First-principles data

An O atom (bonded to 3 Ga; 2.50 Å from the defect) at an O vacancy holding one H (charge -1; as H on metal; the missing O was bonded to 1 Ga and 2 Zn; nearest metals Ga at 1.7 Å, Zn at 1.9 Å, Zn at 2.1 Å, Ga at 3.2 Å and Ga at 3.6 Å) in amorphous InGaZnO4 was studied in HSE06 on r2SCAN geometries (remark: such values missed their lab check; a learned potential made the glass; it may ionize in a larger cell; metals trap two of the electrons, and in HSE06 such forms are almost never as stable as charge +1), where its nuclear quadrupole coupling constant C_Q of ¹⁷O equals 4.47 MHz.
gaseous TiI(NMe2)3 was studied in PBE0-D3(BJ), where its total dipole moment equals 4.21 D, its highest occupied molecular orbital eigenvalue, ε_HOMO equals -6.49 eV, its computed HOMO-LUMO energy gap equals 5.51 eV, its vibrational zero-point energy equals 647.0 kJ mol⁻¹, its S⦵(298 K) equals 555 J/(mol K) and its calculated harmonic wavenumber of the strongest IR absorption band equals 2986 cm-1.